We ran r2SCAN+rVV10//rev-vdW-DF2 on the reaction Mo(CH2CHCH2)Cp(CO)2* → MoCp(CO)2* + CH2CHCH2* on Mo(321) (remark: the same calculation in rev-vdW-DF2 missed its lab check; the barrier may be far too high, as the path may not begin at the reactant's lowest pose; no saddle was found on the path) and found that its energy of the highest point on the proposed path relative to the adsorbed reactant is 1.00 eV and its E_max(proposed path) − E(gas-phase reactant) is -5.36 eV.
We ran rev-vdW-DF2 on the reaction O2* → 2 O* on Ru(0001) precovered with 2.5 acac per nm² (1.59 nm² cell, acac: acetylacetonate) (remark: this method missed its lab check on clean surfaces' barriers; an adsorbed state may be short-lived; the barrier may be far too high, as the top wasn't joined to the reactant; no saddle, as the path falls straight to the products) and found that its energy of the highest point on the proposed path relative to the adsorbed reactant is 0.39 eV.